Computed values

Crystal	Space group	Functional	Result
C₁₃H₁₄N₂O₂	P1̄, #2	r2SCAN + spin-orbit coupling	VB spin splitting 0.00 meV; linear spin-splitting coefficient for holes 0.00 eV Å; spin-orbit-induced spin splitting in the conduction band 0.00 meV; conduction-band spin-splitting coefficient α 0.00 eV Å
C₉H₁₇NO₄	P2₁, #4	r2SCAN + spin-orbit coupling	VB spin splitting 0.00 meV; spin-orbit-induced spin splitting in the conduction band 0.00 meV